- gaseous LuOCl, name: chlorooxolutetium: G0W0@ωB97X-D3(BJ)//ωB97X-D3(BJ) (remark: not checked against measurements) binding energy of occupied level 7, counted from the highest, with levels of like energy grouped 23.4 eV, binding energy of occupied level 8, counted from the highest, with levels of like energy grouped 24.7 eV, binding energy of occupied level 9, counted from the highest, with levels of like energy grouped 36.2 eV
- gaseous SiFBr2, name: dibromofluorosilyl radical: G0W0@ωB97X-D3(BJ)//ωB97X-D3(BJ) (remark: not checked against measurements) binding energy of occupied level 7, counted from the highest, with levels of like energy grouped 13.5 eV, binding energy of occupied level 8, counted from the highest, with levels of like energy grouped 15.3 eV, binding energy of occupied level 9, counted from the highest, with levels of like energy grouped 15.8 eV, binding energy of occupied level 10, counted from the highest, with levels of like energy grouped 16.6 eV, binding energy of occupied level 11, counted from the highest, with levels of like energy grouped 19.0 eV, binding energy of occupied level 12, counted from the highest, with levels of like energy grouped 24.7 eV
- gaseous MoF, name: molybdenum monofluoride: G0W0@ωB97X-D3(BJ)//ωB97X-D3(BJ) (remark: not checked against measurements) binding energy of occupied level 7, counted from the highest, with levels of like energy grouped 34.0 eV
- gaseous SiH3(NsBu2), name: (di-sec-butylamino)silane (DSBAS): G0W0@ωB97X-D3(BJ)//ωB97X-D3(BJ) binding energy of occupied level 7, counted from the highest, with levels of like energy grouped 12.9 eV, binding energy of occupied level 8, counted from the highest, with levels of like energy grouped 13.3 eV, binding energy of occupied level 9, counted from the highest, with levels of like energy grouped 13.8 eV, binding energy of occupied level 10, counted from the highest, with levels of like energy grouped 14.3 eV, binding energy of occupied level 11, counted from the highest, with levels of like energy grouped 14.7 eV, binding energy of occupied level 12, counted from the highest, with levels of like energy grouped 15.4 eV
- gaseous SiMe2(NH2)2, name: diaminodimethylsilane: G0W0@ωB97X-D3(BJ)//ωB97X-D3(BJ) binding energy of occupied level 7, counted from the highest, with levels of like energy grouped 14.3 eV, binding energy of occupied level 8, counted from the highest, with levels of like energy grouped 14.5 eV, binding energy of occupied level 9, counted from the highest, with levels of like energy grouped 16.5 eV, binding energy of occupied level 10, counted from the highest, with levels of like energy grouped 17.1 eV
- gaseous Co(CO)(NO)(NMe3), name: carbonyl(nitrosyl)(trimethylamine)cobalt: G0W0@ωB97X-D3(BJ)//ωB97X-D3(BJ) (remark: not checked against measurements; spin-contaminated) binding energy of occupied level 7, counted from the highest, with levels of like energy grouped 8.3 eV, binding energy of occupied level 8, counted from the highest, with levels of like energy grouped 8.3 eV, binding energy of occupied level 9, counted from the highest, with levels of like energy grouped 8.7 eV, binding energy of occupied level 10, counted from the highest, with levels of like energy grouped 9.5 eV, binding energy of occupied level 11, counted from the highest, with levels of like energy grouped 11.2 eV, binding energy of occupied level 12, counted from the highest, with levels of like energy grouped 11.5 eV
- gaseous ZrF(OH), name: fluoro(hydroxo)zirconium: G0W0@ωB97X-D3(BJ)//ωB97X-D3(BJ) (remark: not checked against measurements; a ground state's spin is unsure) binding energy of occupied level 7, counted from the highest, with levels of like energy grouped 29.9 eV, binding energy of occupied level 8, counted from the highest, with levels of like energy grouped 34.0 eV, binding energy of occupied level 9, counted from the highest, with levels of like energy grouped 36.5 eV, binding energy of occupied level 10, counted from the highest, with levels of like energy grouped 37.7 eV, binding energy of occupied level 11, counted from the highest, with levels of like energy grouped 38.3 eV
- gaseous IrMeF3, name: trifluoro(methyl)iridium: G0W0@ωB97X-D3(BJ)//ωB97X-D3(BJ) (remark: not checked against measurements; a ground state's spin is unsure) binding energy of occupied level 7, counted from the highest, with levels of like energy grouped 13.6 eV, binding energy of occupied level 8, counted from the highest, with levels of like energy grouped 14.2 eV, binding energy of occupied level 9, counted from the highest, with levels of like energy grouped 14.4 eV, binding energy of occupied level 10, counted from the highest, with levels of like energy grouped 14.8 eV, binding energy of occupied level 11, counted from the highest, with levels of like energy grouped 14.8 eV, binding energy of occupied level 12, counted from the highest, with levels of like energy grouped 15.1 eV
- gaseous NbF5(NMe3), name: pentafluoro(trimethylamine)niobium: G0W0@ωB97X-D3(BJ)//ωB97X-D3(BJ) (remark: not checked against measurements) binding energy of occupied level 7, counted from the highest, with levels of like energy grouped 15.0 eV, binding energy of occupied level 8, counted from the highest, with levels of like energy grouped 15.1 eV, binding energy of occupied level 9, counted from the highest, with levels of like energy grouped 15.4 eV, binding energy of occupied level 10, counted from the highest, with levels of like energy grouped 15.9 eV, binding energy of occupied level 11, counted from the highest, with levels of like energy grouped 16.3 eV, binding energy of occupied level 12, counted from the highest, with levels of like energy grouped 16.6 eV
- gaseous CrCl4, name: chromium tetrachloride: G0W0@ωB97X-D3(BJ)//ωB97X-D3(BJ) (remark: not checked against measurements) binding energy of occupied level 7, counted from the highest, with levels of like energy grouped 14.4 eV, binding energy of occupied level 8, counted from the highest, with levels of like energy grouped 14.4 eV, binding energy of occupied level 9, counted from the highest, with levels of like energy grouped 25.4 eV, binding energy of occupied level 10, counted from the highest, with levels of like energy grouped 25.8 eV
- gaseous Ru(CO)3(NH3), name: amminetricarbonylruthenium: G0W0@ωB97X-D3(BJ)//ωB97X-D3(BJ) (remark: not checked against measurements) binding energy of occupied level 7, counted from the highest, with levels of like energy grouped 15.0 eV, binding energy of occupied level 8, counted from the highest, with levels of like energy grouped 15.3 eV, binding energy of occupied level 9, counted from the highest, with levels of like energy grouped 15.5 eV, binding energy of occupied level 10, counted from the highest, with levels of like energy grouped 18.3 eV, binding energy of occupied level 11, counted from the highest, with levels of like energy grouped 18.4 eV, binding energy of occupied level 12, counted from the highest, with levels of like energy grouped 18.4 eV
- gaseous MoSF3, name: trifluorosulfidomolybdenum: G0W0@ωB97X-D3(BJ)//ωB97X-D3(BJ) (remark: not checked against measurements) binding energy of occupied level 7, counted from the highest, with levels of like energy grouped 15.6 eV, binding energy of occupied level 8, counted from the highest, with levels of like energy grouped 16.0 eV, binding energy of occupied level 9, counted from the highest, with levels of like energy grouped 16.6 eV, binding energy of occupied level 10, counted from the highest, with levels of like energy grouped 16.9 eV, binding energy of occupied level 11, counted from the highest, with levels of like energy grouped 17.3 eV, binding energy of occupied level 12, counted from the highest, with levels of like energy grouped 21.5 eV
- gaseous Ni(CO)(N2), name: carbonyl(dinitrogen)nickel: G0W0@ωB97X-D3(BJ)//ωB97X-D3(BJ) (remark: not checked against measurements) binding energy of occupied level 7, counted from the highest, with levels of like energy grouped 17.1 eV, binding energy of occupied level 8, counted from the highest, with levels of like energy grouped 18.9 eV, binding energy of occupied level 9, counted from the highest, with levels of like energy grouped 20.4 eV, binding energy of occupied level 10, counted from the highest, with levels of like energy grouped 34.7 eV, binding energy of occupied level 11, counted from the highest, with levels of like energy grouped 35.3 eV
- gaseous Mo(EtCp)2H2, name: bis(ethylcyclopentadienyl)dihydridomolybdenum: G0W0@ωB97X-D3(BJ)//ωB97X-D3(BJ) (remark: not checked against measurements) binding energy of occupied level 7, counted from the highest, with levels of like energy grouped 9.6 eV, binding energy of occupied level 8, counted from the highest, with levels of like energy grouped 12.1 eV, binding energy of occupied level 9, counted from the highest, with levels of like energy grouped 12.2 eV, binding energy of occupied level 10, counted from the highest, with levels of like energy grouped 12.6 eV, binding energy of occupied level 11, counted from the highest, with levels of like energy grouped 13.1 eV, binding energy of occupied level 12, counted from the highest, with levels of like energy grouped 13.7 eV
- gaseous NHiPr, name: isopropylaminyl radical: G0W0@ωB97X-D3(BJ)//ωB97X-D3(BJ) (remark: not checked against measurements) binding energy of occupied level 7, counted from the highest, with levels of like energy grouped 14.9 eV, binding energy of occupied level 8, counted from the highest, with levels of like energy grouped 15.6 eV, binding energy of occupied level 9, counted from the highest, with levels of like energy grouped 16.8 eV, binding energy of occupied level 10, counted from the highest, with levels of like energy grouped 19.2 eV, binding energy of occupied level 11, counted from the highest, with levels of like energy grouped 22.7 eV, binding energy of occupied level 12, counted from the highest, with levels of like energy grouped 23.7 eV
- gaseous GeH3(iBu), name: isobutylgermane: G0W0@ωB97X-D3(BJ)//ωB97X-D3(BJ) binding energy of occupied level 7, counted from the highest, with levels of like energy grouped 14.6 eV, binding energy of occupied level 8, counted from the highest, with levels of like energy grouped 15.2 eV, binding energy of occupied level 9, counted from the highest, with levels of like energy grouped 15.9 eV, binding energy of occupied level 10, counted from the highest, with levels of like energy grouped 17.9 eV, binding energy of occupied level 11, counted from the highest, with levels of like energy grouped 19.0 eV
- gaseous Zr(NH2)(NMe2)2, name: amidobis(dimethylamido)zirconium: G0W0@ωB97X-D3(BJ)//ωB97X-D3(BJ) (remark: not checked against measurements) binding energy of occupied level 7, counted from the highest, with levels of like energy grouped 12.9 eV, binding energy of occupied level 8, counted from the highest, with levels of like energy grouped 13.2 eV, binding energy of occupied level 9, counted from the highest, with levels of like energy grouped 13.8 eV, binding energy of occupied level 10, counted from the highest, with levels of like energy grouped 15.0 eV, binding energy of occupied level 11, counted from the highest, with levels of like energy grouped 15.3 eV, binding energy of occupied level 12, counted from the highest, with levels of like energy grouped 15.3 eV
- gaseous IF3, name: iodine trifluoride: G0W0@ωB97X-D3(BJ)//ωB97X-D3(BJ) binding energy of occupied level 7, counted from the highest, with levels of like energy grouped 17.2 eV, binding energy of occupied level 8, counted from the highest, with levels of like energy grouped 18.1 eV
- gaseous CoH(iPr-amd), name: (N,N'-diisopropylacetamidinato)hydridocobalt: G0W0@ωB97X-D3(BJ)//ωB97X-D3(BJ) (remark: not checked against measurements) binding energy of occupied level 7, counted from the highest, with levels of like energy grouped 10.7 eV, binding energy of occupied level 8, counted from the highest, with levels of like energy grouped 10.8 eV, binding energy of occupied level 9, counted from the highest, with levels of like energy grouped 10.9 eV, binding energy of occupied level 10, counted from the highest, with levels of like energy grouped 11.1 eV, binding energy of occupied level 11, counted from the highest, with levels of like energy grouped 11.5 eV, binding energy of occupied level 12, counted from the highest, with levels of like energy grouped 12.0 eV
- gaseous OsOF3, name: trifluorooxoosmium: G0W0@ωB97X-D3(BJ)//ωB97X-D3(BJ) (remark: not checked against measurements) binding energy of occupied level 7, counted from the highest, with levels of like energy grouped 15.8 eV, binding energy of occupied level 8, counted from the highest, with levels of like energy grouped 16.1 eV, binding energy of occupied level 9, counted from the highest, with levels of like energy grouped 16.4 eV, binding energy of occupied level 10, counted from the highest, with levels of like energy grouped 17.1 eV, binding energy of occupied level 11, counted from the highest, with levels of like energy grouped 17.2 eV, binding energy of occupied level 12, counted from the highest, with levels of like energy grouped 17.4 eV
- gaseous Si(NEt2), name: (diethylamido)silicon: G0W0@ωB97X-D3(BJ)//ωB97X-D3(BJ) (remark: not checked against measurements) binding energy of occupied level 7, counted from the highest, with levels of like energy grouped 13.3 eV, binding energy of occupied level 8, counted from the highest, with levels of like energy grouped 13.4 eV, binding energy of occupied level 9, counted from the highest, with levels of like energy grouped 14.0 eV, binding energy of occupied level 10, counted from the highest, with levels of like energy grouped 14.6 eV, binding energy of occupied level 11, counted from the highest, with levels of like energy grouped 14.7 eV, binding energy of occupied level 12, counted from the highest, with levels of like energy grouped 15.3 eV
- gaseous Zn(OSiH3), name: (siloxo)zinc: G0W0@ωB97X-D3(BJ)//ωB97X-D3(BJ) (remark: not checked against measurements) binding energy of occupied level 7, counted from the highest, with levels of like energy grouped 14.0 eV, binding energy of occupied level 8, counted from the highest, with levels of like energy grouped 17.0 eV, binding energy of occupied level 9, counted from the highest, with levels of like energy grouped 17.9 eV, binding energy of occupied level 10, counted from the highest, with levels of like energy grouped 18.4 eV, binding energy of occupied level 11, counted from the highest, with levels of like energy grouped 29.0 eV
- gaseous CrO2H(NMe2), name: (dimethylamido)hydridodioxochromium: G0W0@ωB97X-D3(BJ)//ωB97X-D3(BJ) (remark: not checked against measurements) binding energy of occupied level 7, counted from the highest, with levels of like energy grouped 13.3 eV, binding energy of occupied level 8, counted from the highest, with levels of like energy grouped 13.6 eV, binding energy of occupied level 9, counted from the highest, with levels of like energy grouped 14.3 eV, binding energy of occupied level 10, counted from the highest, with levels of like energy grouped 14.3 eV, binding energy of occupied level 11, counted from the highest, with levels of like energy grouped 14.9 eV, binding energy of occupied level 12, counted from the highest, with levels of like energy grouped 16.4 eV
- gaseous SnH2(CF3), name: dihydrido(trifluoromethyl)tin: G0W0@ωB97X-D3(BJ)//ωB97X-D3(BJ) (remark: not checked against measurements) binding energy of occupied level 7, counted from the highest, with levels of like energy grouped 15.6 eV, binding energy of occupied level 8, counted from the highest, with levels of like energy grouped 16.2 eV, binding energy of occupied level 9, counted from the highest, with levels of like energy grouped 16.6 eV, binding energy of occupied level 10, counted from the highest, with levels of like energy grouped 16.7 eV, binding energy of occupied level 11, counted from the highest, with levels of like energy grouped 19.5 eV, binding energy of occupied level 12, counted from the highest, with levels of like energy grouped 19.5 eV